r²SCAN run on calcite-type GaBO3 [R-3c], Si substituting for B, 1 in 8 (remark: doubtful: it includes the strain energy of another functional's geometry) finished: energy of substitution = 3.32 eV
LDA run on Ti3TaSi4 [#47], tungsten at the tantalum position, 1/4 substitution (remark: doubtful: it includes the strain energy of another functional's geometry) finished: energy of substitution = 0.66 eV
PBEsol run on Ni6PtFe [#225], copper at the iron position, 1/4 substitution finished: energy of substitution = 0.04 eV
PET-OMat-S (machine-learned potential) run on CuPt-ordered InAs0.5Sb0.5 [#160], tin at the antimony position, 1/7 substitution finished: energy of substitution = 0.72 eV
PBE run on CuSrSb [#194], germanium at the antimony position, 1/8 substitution (remark: doubtful) finished: energy of substitution = 0.76 eV
PBE run on Zn3S2Se [#44], cadmium at the zinc position (next to 2 S and 2 Se), 1/15 substitution (remark: doubtful: it includes the strain energy of another functional's geometry) finished: energy of substitution = 0.40 eV
PBEsol run on B2 GaIr, aluminum at the gallium position, 1/16 substitution finished: energy of substitution = -0.97 eV
PET-OMat-S (machine-learned potential) run on GeSi5 [#2], carbon at the germanium position, 1/4 substitution finished: energy of substitution = 1.62 eV
revPBE+D3(BJ) run on ordered Mg0.5Zn0.5SnO3 [#146], bismuth at the zinc position, 1/4 substitution (remark: doubtful: it includes the strain energy of another functional's geometry) finished: energy of substitution = 2.55 eV
PET-OMat-S+D3(BJ) (machine-learned potential) run on SnTiS4 [#164], nitrogen at the sulfur position (next to 3 Ti), (0001)-oriented, in-plane biaxial strain of -0.8%, 1 of 16 sites doped finished: energy of substitution = 1.45 eV
PBE run on Al6Ag3Co [#156], cadmium at the aluminum position (next to 1 Co), 1/18 substitution finished: energy of substitution = 0.31 eV
PET-OMat-S (machine-learned potential) run on Co7Zr4Ge6 [#229], hafnium at the zirconium position, 1/8 substitution finished: energy of substitution = 0.11 eV
PET-OMat-S (machine-learned potential) run on TiCrN2 [#166], tantalum at the titanium position, 1/7 substitution finished: energy of substitution = 1.41 eV
PBE run on Ga2AlAs3 [I-4m2], Si substituting for Ga, 1 in 10 finished: energy of substitution = 1.41 eV
r²SCAN run on Zn2Cd4SSe5 [#156], magnesium at the zinc position (site 2 of 2), 1/6 substitution finished: energy of substitution = -1.38 eV
MACE-MPA-0 (machine-learned potential) run on ordered PtNiGe0.75Si1.25 [#6], iron at the nickel position (next to 4 Pt and 6 Si), 1/8 substitution finished: energy of substitution = 0.09 eV
PBE+D3 run on GeCu2O4 [#70], antimony at the germanium position, 1/4 substitution (remark: doubtful: it includes the strain energy of another functional's geometry) finished: energy of substitution = 1.75 eV
PET-OMat-S (machine-learned potential) run on NiPdSi [#157], tin at the silicon position (next to 3 Ni and 6 Pd), 1/9 substitution finished: energy of substitution = 1.09 eV
PET-OMat-S (machine-learned potential) run on KI [Pm-3m], Te substituting for I, 1 in 16 finished: energy of substitution = 2.09 eV
MACE-MPA-0 (machine-learned potential) run on ordered KBr0.75Cl0.25 [#229], sulfur at the bromine position, 1/12 substitution finished: energy of substitution = 2.62 eV
rSCAN run on hexagonal ReB2 [P63/mmc], C substituting for B, 1 in 16 (remark: doubtful: it includes the strain energy of another functional's geometry) finished: energy of substitution = 1.61 eV
PBE run on TaSiC2 [#186], vanadium at the tantalum position, 1/8 substitution finished: energy of substitution = -0.09 eV
PBEsol run on HfTi3CN3 [#160], niobium at the titanium position (site 1 of 3), (0001)-oriented, in-plane biaxial strain of +4.5%, 1 of 12 sites doped finished: energy of substitution = 1.15 eV
PBE+D3(BJ) run on WNbSe4 [#164], arsenic at the selenium position (site 4 of 4), 1/24 substitution finished: energy of substitution = 1.65 eV
rev-vdW-DF2 run on GeSb2Te4 (GST124) [#160], silver at the germanium position, 1/4 substitution finished: energy of substitution = 0.34 eV
r²SCAN+rVV10 run on ordered GeSb2Se0.5Te3.5 [#1], bismuth at the antimony position (site 3 of 4), 1/8 substitution finished: energy of substitution = -0.29 eV
r²SCAN run on ordered Ge0.25Si0.75O2 [#81], antimony at the silicon position (site 2 of 2), 1/6 substitution (remark: doubtful: it includes the strain energy of another functional's geometry) finished: energy of substitution = 6.87 eV
r²SCAN run on AlNaSTe [#25], bismuth at the tellurium position, 1/8 substitution finished: energy of substitution = 1.37 eV
PBEsol run on MoZrS4 [#187], bismuth at the molybdenum position, 1/4 substitution (remark: doubtful: it includes the strain energy of another functional's geometry) finished: energy of substitution = 3.94 eV
LDA run on InAg3O2 [R-3m], Hg substituting for In, 1 in 4 (remark: doubtful: it includes the strain energy of another functional's geometry) finished: energy of substitution = 0.70 eV
PET-OMat-S (machine-learned potential) run on NiLaBN [#129], aluminum at the nickel position, 1/8 substitution finished: energy of substitution = 0.37 eV
r²SCAN run on AuTh [#63], barium at the thorium position, 1/12 substitution finished: energy of substitution = 0.58 eV